crystal, symmetry, system, theory, result
carborundum (SiC), "I-4m2, No. 119", "N_C defect, under +1% of biaxial strain in the (001) plane, 1 in 16", SevenNet-0 (machine-learned potential), ΔE_sub -1.51 eV
HfTa4C5, R-3m, "N substituting for C (site 1 of 3), 5% N", PBEsol, density of states N(E) averaged over approximately EF ± 0.4 eV 0.272 states/eV per atom
Pd1 Pt3 (111), "Pm-3m, No. 221", 4.6 Å film, PBEsol, density of states N(E) averaged over approximately EF ± 0.2 eV 2.178 states/eV per atom
In2GaAlAs3P, Cm, -, PBE0@PBE, computed minimum direct band gap 1.873 eV